Calculated properties

the reaction RuCp2* → Ru(cyclo[CCHCHCHCH])(Cp)* + H* on Ru(0001) precovered with 10.1 O per nm², 1.59 nm² cell by harmonic transition-state theory on rev-vdW-DF2 (remark: this method missed its lab check on clean surfaces' barriers; includes a transfer of charge that depends on the cell, and is probably overstated; the barrier may be too low, as DFT didn't follow the whole path; may be too fast, as any rise to the separated fragments isn't counted) -> base-10 logarithm of the forward reaction rate constant in s⁻¹ at 200 °C 11.4, base-10 logarithm of the forward reaction rate constant in s⁻¹ at 300 °C 11.4, base-10 logarithm of the forward reaction rate constant in s⁻¹ at 400 °C 11.5
MoOBr2(ads) → MoBr2(ads) + O(ads) on the Mo(110) surface by harmonic transition-state theory on r2SCAN+rVV10//rev-vdW-DF2 (remark: the same calculation in rev-vdW-DF2 missed its lab check on barriers; the saddle has no imaginary mode on a rigid slab; the barrier may be too low, as DFT didn't follow the whole path) -> base-10 logarithm of the forward reaction rate constant in s⁻¹ at 200 °C 12.2, base-10 logarithm of the forward reaction rate constant in s⁻¹ at 300 °C 12.2, base-10 logarithm of the forward reaction rate constant in s⁻¹ at 400 °C 12.2, log10 of the reverse reaction rate per site in s⁻¹ at unit coverages and 300 °C 7.3